Simulation summary

β-brass (ZnCu), (110)-oriented surface, 18.8 Å slab; PBEsol+D3(BJ); N(E) within ~0.2 eV of EF 0.272 states/eV per atom
fcc aluminium; r2SCAN+D4; N(E) within ~0.2 eV of EF 0.357 states/eV per atom; avg. Fermi velocity vF 14.90 10⁵ m/s
intermetallic TaW, (100)-oriented film, ≈10 Å thick, Ta → Mo substitution at the outermost Ta sites; r²SCAN (remark: doubtful); N(E) within ~0.2 eV of EF 1.446 states/eV per atom
rhodium monogermanide, (100)-oriented film, ≈9 Å thick, Ge → Sb substitution at the outermost Ge sites; PBEsol; N(E) within ~0.2 eV of EF 0.744 states/eV per atom
diiron trioxide in R-3c; WC; N(E) within ~0.2 eV of EF 0.791 states/eV per atom; spin polarization P close to the Fermi level -96.62 %; maximum atom-resolved spin moment 0.934 μB [lab value: Fe2O3 (α, R-3c): ordered moment 4.9 μB (for Fe, 4.2 K)]
β-elemental tin(110) slab in I4_1/amd, 4.2 Å slab; WC (remark: doubtful); N(E) within ~0.2 eV of EF 0.571 states/eV per atom
Nb2CN(11-20) slab in P3m1, 8.3 Å slab; vdW-DF-C09; N(E) within ~0.2 eV of EF 0.524 states/eV per atom
ordered W0.5Mo1.5N(010) slab in Imm2, 4.2 Å slab; PBE; N(E) within ~0.2 eV of EF 0.845 states/eV per atom
intermetallic TiNbCu4(110) slab in Amm2, 3.8 Å slab; PBEsol; N(E) within ~0.2 eV of EF 0.909 states/eV per atom
rock-salt titanium(III) nitride in Fm-3m; rev-vdW-DF2; N(E) within ~0.2 eV of EF 0.427 states/eV per atom; avg. Fermi velocity vF 6.974 10⁵ m/s
LaSbTe in P4/nmm; PBE (remark: doubtful); N(E) within ~0.2 eV of EF 0.219 states/eV per atom
delafossite CoPdO2; PBE (remark: doubtful); N(E) within ~0.2 eV of EF 0.205 states/eV per atom; avg. Fermi velocity vF 4.142 10⁵ m/s